First-principles data

CdLiCsBr₄ (P2₁/m, no. 11)
functional: hybrid DFT (HSE06)
computed band-gap energy: 4.19 eV

Ga₄CuPdSr₂ (Amm2, no. 38)
functional: DFT (r2SCAN)
4d-projected local density of states at the Fermi level per eV per strontium atom: 0.40
4d-projected local density of states at the Fermi level per eV per palladium atom: 0.20
3d-projected local density of states at the Fermi level per eV per copper atom: 0.10
4s-projected local density of states at the Fermi level per eV per gallium atom: 0.059
4p-projected local density of states at the Fermi level per eV per gallium atom: 0.43

ScMnMgS₄ (C2/c, no. 15)
functional: DFT (r2SCAN)
number of electrons in occupied 3d states per Mn atom: 5.2
occupied Mn 3d band center relative to the valence band maximum: -3.08 eV
number of electrons in occupied 3d states per Sc atom: 1.6
number of electrons in occupied 3p states per S atom: 5.0
occupied S 3p band center relative to the valence band maximum: -2.61 eV

V12AlSn2Sb (Pmmm)
functional: DFT (r2SCAN)
density of states at the Fermi level with spin-orbit coupling: 1.11 per eV per atom

GaZnON (P3m1, no. 156)
functional: DFT (r2SCAN)
number of electrons in occupied 2p states per O atom: 5.2
occupied O 2p band center relative to the valence band maximum: -5.12 eV
number of electrons in occupied 2p states per N atom: 4.5
occupied N 2p band center relative to the valence band maximum: -3.41 eV

PaKTe₂ (R-3m, no. 166)
functional: r²SCAN+rVV10
net magnetization: 0.00 Bohr magnetons per atom

NiSc₂ (P-62m, no. 189)
functional: DFT (r2SCAN)
formation enthalpy: -0.29 eV/atom

Ru₄Bi₃SrO₁₄ (C2, no. 5)
functional: DFT (r2SCAN)
4d-projected local density of states at the Fermi level per eV per strontium atom: 0.009
6s-projected local density of states at the Fermi level per eV per bismuth atom: 0.018
6p-projected local density of states at the Fermi level per eV per bismuth atom: 0.097
4d-projected local density of states at the Fermi level per eV per ruthenium atom: 0.79
2p-projected local density of states at the Fermi level per eV per oxygen atom: 0.077

CoZnCs₆O₅ (Cm, no. 8)
functional: r²SCAN+U+rVV10
μ_Co: 2.35 μB

YRuGa5 (P4/mmm)
functional: DFT (r2SCAN)
modulus of elasticity in shear: 55.9 GPa
Young modulus: 141 GPa
Poisson ratio: 0.26
density ρ: 7.09 g cm⁻³
hydrostatic bulk modulus: 96.9 GPa
universal anisotropic index: 0.30

VMnIr6 (P4/mmm)
functional: DFT (r2SCAN)
V/N: 13.9 Å³/atom

Y₆Ge₂AsTe₃ (C2/m, no. 12)
functional: r²SCAN+rVV10
nearest-neighbour bond length d(Y–Ge): 2.85 Å
nearest-neighbour bond length d(Y–As): 2.90 Å
nearest-neighbour bond length d(Y–Te): 3.13 Å

wurtzite beryllium telluride
functional: r²SCAN shifted to the HSE06 gap
static index of refraction (electronic only): 2.60
ε∞: 6.76
real refractive index (589 nm): 2.74
long-wavelength birefringence: 0.028
birefringence Δn at 589 nm: 0.039
constringence: 15
experiment: BeTe (F-43m): refractive index = 2.65 (at 589 nm); BeTe (zinc blende, F-43m): electronic permittivity = 7 (298 K, infrared reflection)

Ti₄C₂AsP (P-6m2, no. 187)
functional: DFT (r2SCAN)
incompressibility: 188 GPa

PdSrP (P2₁3, no. 198)
functional: DFT (r2SCAN)
real part ε1 of the complex permittivity for 633 nm light: 8.6
ε2 at 633 nm: 13

BaMg4Zn9 (I4/mcm)
functional: DFT (r2SCAN)
width of the hyperbolic region: 0.00 eV
⟨ε2^inter⟩ (800–2500 nm): 66